Computed values

## zinc-blende AlP [F-43m], +1% biaxial strain in the (001) plane
DFT (PBEsol) results
volume: 20.6 Å³/atom

## HfPtSe2Te2, two-dimensional (2D) nanosheet, +1.5% equibiaxial in-plane strain
PET-OMAD-S (machine-learned potential) results
strain energy: 3.553 meV atom⁻¹
mean normal membrane stress (tension positive): 0.937 N/m

## NbSnS4, two-dimensional (2D) nanosheet, +0.75% in-plane uniaxial strain perpendicular to the shortest lattice vector
RPBE results
mean density of states in a window of roughly ±0.2 eV centred on E_F: 0.451 states/eV per atom

## cubic BN
DFT (PBEsol) results
remark: doubtful: it includes the strain energy of another functional's geometry
E − E(P63/mmc): -35.33 meV atom⁻¹

## Sn5MgO6 [No. 99]
PET-MAD-S 1.6+D3(BJ) (machine-learned potential) results
volume: 17.7 Å³/atom

## Ag9CuIn2Sn4 [No. 8]
LAK results
volume: 21.6 Å³/atom

## CaHfO2S [No. 123], at p = 6 GPa
RPBE results
computed E_g^dir: 2.680 eV

## Ag4PdNiSn2 [No. 6], +2% (001) biaxial strain
DFT (PBEsol) results
largest Sn–ligand distance in the first coordination shell: 2.996 Å
relative change in the (001) interplanar spacing: -2.536 %

## ordered AlP0.5As0.5 [No. 160], +0.75% [11-20] uniaxial strain
DFT (PBE) results
volume: 22.2 Å³/atom

## Y3Ga2Al3N8 [No. 156]
DFT (PBE) results
ΔE_f: -1.01 eV atom⁻¹

## AgIn [No. 187], +1.5% [11-20] uniaxial strain
LDA+SOC results
mean density of states in a window of roughly ±0.2 eV centred on E_F: 0.322 states/eV per atom
average Fermi velocity: 10.76 10⁵ m/s

## Ta5NbN3 [Cm]
PET-MAD-S 1.6 (machine-learned potential) results
remark: without LO-TO splitting
ω_max(Γ): 590 cm^-1

## Au4SbAs [P4mm]
DFT (PBE) results
mean density of states in a window of roughly ±0.2 eV centred on E_F: 0.428 states/eV per atom

## ordered LiCa0.5Sr0.5H3 [No. 123]
DFT (PBEsol) results
bulk modulus B: 48 GPa

## Rb3NbO8 [No. 121]
SevenNet-0 (machine-learned potential) results
volume: 18.0 Å³/atom

## ordered Sn0.5Ge0.5Se [No. 26]
DFT (LDA) results
volume: 23.4 Å³/atom

## TiTaVSi6 [P2], +3% uniaxial strain along [010], other dimensions held
DFT (PBEsol) results
mean density of states in a window of roughly ±0.2 eV centred on E_F: 0.323 states/eV per atom
strain energy: 16.13 meV atom⁻¹
applied uniaxial stress (σ > 0 for tension): 12.45 GPa

## ordered Ta0.5Nb0.5C [No. 164]
DFT (PBEsol) results
ΔE_f: -0.59 eV atom⁻¹

## HfTi3Se5O3 [No. 25]
SevenNet-l3i5 (machine-learned potential) results
ΔE_f: -1.69 eV atom⁻¹

## RhO2 [No. 141]
DFT (PBEsol) results
mean density of states in a window of roughly ±0.2 eV centred on E_F: 0.742 states/eV per atom
relative energy (rutile phase = 0): 221.4 meV atom⁻¹

## VSn2S5Se [No. 156], -2.4% [1-100] uniaxial strain
rev-vdW-DF2 results
net magnetic moment μ: 0.11 μB/atom

## ordered AlP0.25As0.75 [No. 25], +0.75% (001) biaxial strain
DFT (r2SCAN) results
largest Al–ligand distance in the first coordination shell: 2.470 Å
relative change in the (001) interplanar spacing: -0.726 %

## SnZnO2 [No. 6], at p = 6 GPa
hybrid DFT (HSE06) results
remark: doubtful: the gap is so narrow that the bands may be crossed or inverted
computed E_g^dir: 0.749 eV

## InBP2 [No. 156]
MACE-MPA-0 (machine-learned potential) results
remark: without LO-TO splitting
ω_max(Γ): 584 cm^-1